Simulation summary

## Ir2Ga2Sn [P-3m1]
DFT-PBEsol results
enthalpy of formation: -0.24 eV atom⁻¹

## Ta2Nb2Ru5 [Immm]
DFT-HSE06 results
enthalpy of formation: -0.33 eV atom⁻¹